Formula	Symmetry	Case	Functional	Theoretical band gap [eV]
HfTi2N3	C2/m	C2/m order	GGA-PBEsol	0.0